Calculated properties

[vdW-DF] ZrSn4S10 (space group P-3m1), +1.6% biaxial strain in the (0001) plane, other dimensions held: E_strain = 5.053 meV atom⁻¹, mean in-plane stress (negative in compression) = 1.926 GPa
[PET-OMAD-S (machine-learned potential)] ordered Ba₁.₅Sr₀.₅ZrNbO₆ (space group I4mm, #107), +1% strain along the [001] axis, no transverse cell relaxation: E_strain = 1.370 meV atom⁻¹, σ_uniaxial (tensile > 0) = 3.098 GPa
[MACE-MPA-0 (machine-learned potential)] Cd6S5Se (space group Cm), +3% biaxial strain in the (001) plane: E_strain = 8.234 meV atom⁻¹, mean in-plane stress (negative in compression) = 1.629 GPa
[PET-OMat-S (machine-learned potential)] α-silicon nitride, -0.5% equibiaxial strain in (0001): E_strain = 0.799 meV atom⁻¹, mean in-plane stress (negative in compression) = -2.380 GPa
[r2SCAN] BiMg₃Sb (space group P3m1, #156), (0001)-plane biaxial strain: +1.6%, cell clamped out of plane: E_strain = 4.748 meV atom⁻¹, mean in-plane stress (negative in compression) = 1.690 GPa
[PBEsol] ordered Mg₀.₂Zn₀.₈O (space group C2/m, #12), +2.25% [001] uniaxial strain: E_strain = 3.686 meV atom⁻¹, σ_uniaxial (tensile > 0) = 5.507 GPa
[PET-OMat-S (machine-learned potential)] ordered ZnS₀.₇₅Se₀.₂₅ (space group Pm, #6), +1.5% strain along the [001] axis, no transverse cell relaxation: E_strain = 1.529 meV atom⁻¹, σ_uniaxial (tensile > 0) = 1.560 GPa
[vdW-DF-cx] 2H-tin(IV) sulfide (space group P3̄m1, #164), shear strain of +5.4% between the [11̄00] and [0001] directions: E_strain = 2.649 meV atom⁻¹, shear stress τ = 0.637 GPa
[PET-MAD-S 1.6 (machine-learned potential)] Au-Cu-Sn compound AuCuSn₂ (space group P3̄m1, #164), -3% [11̄00] uniaxial strain: E_strain = 3.555 meV atom⁻¹, σ_uniaxial (tensile > 0) = -1.800 GPa
[PBEsol] Pb₆SSe₃Te₂ (space group Pm, #6), +3% [001] uniaxial strain: E_strain = 3.726 meV atom⁻¹, σ_uniaxial (tensile > 0) = 1.370 GPa
[MACE-MPA-0 (machine-learned potential)] Sr2CrReO6 (space group Fm-3m), -0.5% biaxial strain in the (001) plane: E_strain = 0.520 meV atom⁻¹, mean in-plane stress (negative in compression) = -1.362 GPa
[WC] ordered In₀.₇₅Ga₀.₂₅P₀.₅As₀.₅ (space group Cm, #8), +1.6% equibiaxial strain in (010): E_strain = 4.918 meV atom⁻¹, mean in-plane stress (negative in compression) = 1.897 GPa
[SevenNet-0 (machine-learned potential)] copper gallium titanium oxide (CuGaTi₂O₆) (space group R3, #146), +1.6% [11̄00] uniaxial strain: E_strain = 1.460 meV atom⁻¹, σ_uniaxial (tensile > 0) = 2.750 GPa
[rigid-ion Morse (force field)] ordered Zr₀.₇₅Ti₀.₂₅O₂ (space group I4̄2m, #121), (001)-plane biaxial strain: +1.5%, cell clamped out of plane: E_strain = 9.856 meV atom⁻¹, mean in-plane stress (negative in compression) = 9.065 GPa
[PET-OMat-S (machine-learned potential)] 2H-silicon carbide, -1.5% [112̄0] uniaxial strain: E_strain = 3.585 meV atom⁻¹, σ_uniaxial (tensile > 0) = -7.286 GPa
[PET-OMAD-S (machine-learned potential)] Sr3Ca3Au2Hg2 (space group Amm2), +2% biaxial strain in the (001) plane, other dimensions held: E_strain = 5.492 meV atom⁻¹, mean in-plane stress (negative in compression) = 1.383 GPa
[PBEsol] cubic perovskite cesium cadmium fluoride, -1% [110] uniaxial strain: E_strain = 0.437 meV atom⁻¹, σ_uniaxial (tensile > 0) = -0.635 GPa
[PET-OMAD-S+D3(BJ) (machine-learned potential)] ordered SrTi₀.₅Hf₀.₅O₃ (space group Amm2, #38), -2% equibiaxial strain in (001): E_strain = 10.55 meV atom⁻¹, mean in-plane stress (negative in compression) = -6.830 GPa
[PET-OMat-S (machine-learned potential)] barium iron cobalt arsenide (BaFeCoAs₂) (space group I4̄m2, #119), -1% equibiaxial strain in (001): E_strain = 0.768 meV atom⁻¹, mean in-plane stress (negative in compression) = -0.605 GPa
[PBE+D3(BJ)] HfSSe (space group P3m1, #156), +3% [0001] uniaxial strain: E_strain = 2.193 meV atom⁻¹, σ_uniaxial (tensile > 0) = 1.038 GPa
[PBE] Pb2ZrTiO6 (space group Pmm2), +3% shear strain between [001] and [100]: E_strain = 0.304 meV atom⁻¹, shear stress τ = 0.543 GPa
[MACE-MPA-0 (machine-learned potential)] HfZrNb2O8 (space group Pmm2), +2.25% biaxial strain in the (001) plane: E_strain = 18.39 meV atom⁻¹, mean in-plane stress (negative in compression) = 11.40 GPa
[PET-OMat-S (machine-learned potential)] platinum cobalt tin sulfide (PtCo₃SnS₂) (space group R3̄m, #166), +1.6% [0001] uniaxial strain: E_strain = 1.757 meV atom⁻¹, σ_uniaxial (tensile > 0) = 2.356 GPa
[PBEsol] ordered SrZr₀.₅Ti₀.₅O₃ (space group Fm3̄m, #225), +2% equibiaxial strain in (111): E_strain = 9.536 meV atom⁻¹, mean in-plane stress (negative in compression) = 6.050 GPa